Simulation summary

We ran a mean-field microkinetic model on rev-vdW-DF2 (worse than guessing on published processes) on thermal ALD of NiSi on Ni/Si-terminated NiSi(010) (axes b < a < c) from Ni(Me-amd)2, then SiH4 (doses: 10 Pa for 2 s then 100 Pa for 10 s, with 5 s purges, Me-amd: N,N'-dimethylacetamidinate) (remark: this model missed its lab check; growth from the precursor alone may be false; the precursor already loosens a ligand as it lands; the model has no sink for the precursor's carbon, so any that stays limits growth; saturation is unsure, as dense layers rebuild the surface; by-products leave only because the model's crowding weakens their binding; self-limited growth, off the film's composition, with solid Si3N4 favoured; not yet steady) and found that its net Ni growth per cycle (100 °C) is 2.1 atoms/nm² and its net Si growth per cycle (100 °C) is 4.2 atoms/nm².
When thermal ALD of Ni2Si on Ni-terminated δ-Ni2Si(100) (axes b < a < c) from Ni(Me-amd)2, then SiH3Cl (doses: 10 Pa for 2 s then 100 Pa for 10 s, with 5 s purges, Me-amd: N,N'-dimethylacetamidinate) is calculated with a mean-field microkinetic model on r²SCAN+rVV10//rev-vdW-DF2 (worse than guessing on published processes) (remark: this model missed its lab check; growth from the precursor alone may be false; the precursor already loosens a ligand as it lands; the model has no sink for the precursor's carbon, so any that stays limits growth; saturation is unsure, as dense layers rebuild the surface; unlimited, CVD-like growth from an endless supply of gas, off the film's composition, with solid Si3N4 favoured), the net Ni growth per cycle (200 °C) is 15000 atoms/nm² and the net Si growth per cycle (200 °C) is 9.0 atoms/nm².
When the thermal ALD recipe for Ni on Ni(111) (Ni(acac)2 dose, purge, O2 dose, purge) (doses: 10 Pa for 2 s then 100 Pa for 10 s, with 5 s purges, acac: acetylacetonate) is calculated with a mean-field microkinetic model on r²SCAN+rVV10//rev-vdW-DF2 (worse than guessing on published processes) (remark: this model missed its lab check; the growth of metal is probably false, as such processes give oxides; the model has no sink for the precursor's carbon, so any that stays limits growth; saturation is unsure, as dense layers rebuild the surface; self-limited growth), the net Ni growth per cycle (200 °C) is 1.5 atoms/nm², the net Ni growth per cycle (300 °C) is 1.6 atoms/nm² and the net Ni growth per cycle (400 °C) is 2.3 atoms/nm².
When two-step thermal ALD cycle (Ni(EtCp)2 / Si2H6) depositing NiSi2 on Si-terminated NiSi2(111) (doses: 10 Pa for 2 s then 100 Pa for 10 s, with 5 s purges) is calculated with a mean-field microkinetic model on r²SCAN+rVV10//rev-vdW-DF2 (worse than guessing on published processes) (remark: this model missed its lab check; growth from the precursor alone may be false; the model has no sink for the precursor's carbon, so any that stays limits growth; saturation is unsure, as dense layers rebuild the surface; unlimited, CVD-like growth from an endless supply of gas, with solid C favoured; the amount may depend on the film's assumed reach), the net Ni growth per cycle (400 °C) is 95 atoms/nm² and the net Si growth per cycle (400 °C) is 190 atoms/nm².